DFT results

Bi8AuPd3 in R-3, no. 148 / r²SCAN+rVV10 / absorption cross section per unit volume of a small sphere in water from 400 to 700 nm: 12 μm²/μm³ / absorption cross section per unit volume of a small sphere in water from 700 to 1350 nm: 3.2 μm²/μm³
Ba4BiTe2 in I41/amd / r²SCAN+rVV10 / spin contribution to the total magnetic moment with SOC: 0.93 μB per formula unit
ZnPd2Ba6 in P-31m, no. 162 / DFT (r2SCAN) / net magnetic moment μ: 0.01 μB/atom
LiSrInAs2 in C2/m / r²SCAN+rVV10 shifted to the HSE06 gap / calculated E_onset − Eg: 0.35 eV / direct absorption edge (α = 10 μm⁻¹): 2.18 eV / α at 589 nm (direct transitions only): 9.5 per μm / maximum theoretical PV efficiency for a 0.5-micrometer-thick absorber (direct absorption only): 20.4 %